Calculated properties

formula; symmetry; system; method; result; experiment
trigonal Al3BiTe6; #163; -; r2SCAN; formation energy -0.48 eV/atom; -
monoclinic CdLi3NaGe2TeSe6; #9; -; r²SCAN+rVV10; volume 25.9 Å³/atom; -
orthorhombic ReMoKO7; #36; -; r²SCAN+U+rVV10; net magnetic moment 0.00 μB/atom; -
monoclinic Rb2Ga2O7B2; #14; -; r2SCAN; net magnetic moment 0.00 μB/atom; -
tetragonal TiCu4S4; #121; -; HSE06; formation energy -0.76 eV/atom; -
triclinic Ti4LiK2Si8O24; #2; -; r2SCAN; "largest atomic moment 0.59 μB; magnetisation 0.00 T; lead of parallel spins over the best other order -1 meV per magnetic atom"; -
trigonal Al6IrRu2Li3(0001) surface; #164; -; r2SCAN; surface energy 1.36 J/m2; -
SrHfF6; Fm-3m; -; r2SCAN; formation energy -4.13 eV/atom; -
orthorhombic indium phosphate (InPO4); #31; -; r2SCAN; "density 5.05 g/cm³; cohesive energy 5.08 eV/atom"; InPO4 (Cmcm): density 4.9 g/cm³
orthorhombic Mg3S2O12Se; #63; -; HSE06; computed band gap 6.25 eV; -
double perovskite NbScSr2O6; #14; -; HSE06; computed band gap 4.63 eV; -
cubic OsFe; #221; -; r2SCAN; "density 15.78 g/cm³; energy above competing phases 134 meV/atom; cohesive energy 6.26 eV/atom; states at Fermi level 0.76 per eV per atom"; -
rhombohedral GeSbSe2Br; #166; -; r²SCAN+rVV10; "barrier to sliding 1.30 meV/Å²; barrier to sliding, at the harder gap if there are two 2.16 meV/Å²"; -
Sc2W5B7; Cmcm; (131) surface; r2SCAN; work function 4.15 eV; -
rhombohedral Co3Ge2; #166; -; r2SCAN; formation energy -0.03 eV/atom; -
triclinic SnBeMg11Si11As24(010) surface; #1; -; r2SCAN; surface energy 0.83 J/m2; -